Calculations on monoclinic Al₂Sn₆Si₁₃Ge₂₁ (space group Cm, monoclinic) (near pair) with r²SCAN yield a pairwise interaction energy ΔE_int (positive = repulsive) of 0.405 eV.